Simulation summary

Q: What does r²SCAN ΔSCF give for Ga at the Hf position next to Ta at the Hf position (Ga$_\text{Hf}$–Ta$_\text{Hf}$) in ordered Hf$_{0.5}$Zr$_{0.5}$O$_2$ (space group Pc, No. 7) (polar orthorhombic phase, Hf and Zr in alternate (001) planes, charge -2, atom: Ta with 7 O at 1.90 to 2.17 Å, part of the defect) (remark: such values missed their lab check, which had only other elements; the frozen core may make Ta's shifts 10 to 20% too large; less sure, as charge may have moved towards the hole)?
A: The ΔE$_B$(Ta 4f) relative to Ta_Hf (q = +1) is -1.66 eV and the final-state screening term in ΔE$_B$(Ta 4f) relative to Ta_Hf(q = +1) is -0.54 eV.